First-principles data

PBEsol on rescaled r2SCAN geometries gives an oxygen interstitial (O_i) in cubic vanadium carbide (VC) in Fm-3m (O on the C site with the host atom pushed off it, p(O2) = 1 bar, assuming no compound formation) (remark: not checked against measurements; run without spin, though r2SCAN would give the crystal moments) a log10 of the solubility in O atoms per host atom (100 °C) of -7.0, a log10 of the solubility in O atoms per host atom (400 °C) of -5.6 and a log10 of the solubility in O atoms per host atom (800 °C) of -4.8. r2SCAN+rVV10 on rescaled r2SCAN geometries predicts that an oxygen interstitial (O_i) in hexagonal vanadium aluminum carbide (V2AlC) in P6_3/mmc (in equilibrium with H2O and H2 at 1 bar each, compound phases excluded) (remark: not checked against measurements; beyond the dilute limit, so only a formal value) has a log10 of the solubility in O atoms per host atom (100 °C) of 12.6, a log10 of the solubility in O atoms per host atom (400 °C) of 5.7 and a log10 of the solubility in O atoms per host atom (800 °C) of 2.7. RPBE on rescaled r2SCAN geometries gives an oxygen interstitial (O_i) in hexagonal hafnium diboride (HfB2) in P6/mmm (in equilibrium with H2O and H2 at 1 bar each, compound phases excluded) (remark: not checked against measurements) a log10 of the solubility in O atoms per host atom (100 °C) of -63.3, a log10 of the solubility in O atoms per host atom (400 °C) of -36.2 and a log10 of the solubility in O atoms per host atom (800 °C) of -23.5.